Calculated properties

crystal  symmetry  theory  compression modulus [GPa]
Au3LaSr  #63  DFT (r2SCAN)  61
Ca5Co3Si4O16  P-1  r2SCAN+U  112
Ruddlesden-Popper Fe3Sr4O10  -  r2SCAN+U  145
NiFe2B  #82  DFT (r2SCAN)  217